{"compound": "Y2Se3", "space_group": "R-3c", "method": "DFT (PBEsol)", "ε∞ (isotropic average)": 7.470, "long-wavelength index of refraction (isotropic average)": 2.733}
{"compound": "Sc2ZrNiAu2Al3", "space_group": "Amm2", "method": "HSE06 hybrid DFT", "density of states within about 0.2 eV of the Fermi energy [states/eV per atom]": 0.292}